DFT results

Compound; Space group; Case; Functional; Result; measured
TiSn3SSe7; P3m1; -; r2SCAN+D3(BJ); E_f -0.65 eV per atom; -
La₄RuCu; Cmmm; -; HSE; computed band-gap energy 0.00 eV; -
K₃SH; Pm3̄m; -; SCAN+rVV10; cell volume per atom 24.8 Å3/atom; -
LaAgIn₂; R3m; same cell size and shape as SrAgIn₂; optB88-vdW; "electronic density of states near the Fermi level (within about 0.2 eV) 0.715 states/eV per atom; average electron speed at the Fermi level 3.579 10⁵ m/s"; -
NaAgCdGeSe₄; I4̄; uniaxial [100] strain of -0.5%; evGW@r2SCAN; computed Eg (direct) 2.217 eV; -
BaScAgS₂Se; Cmcm; pressure: 1 GPa; r²SCAN; cell volume per atom 23.6 Å3/atom; -
stannous sulfide (SnS); Cmc2₁; -4.5% (001) biaxial strain, out-of-plane dimension fixed; optB88-vdW; computed band-gap energy 0.64 eV; unstrained SnS (Pnma): band gap = 1.09 eV (300 K, indirect)
CdHfO3; R-3; -; DFT-LDA; E_f -3.00 eV per atom; -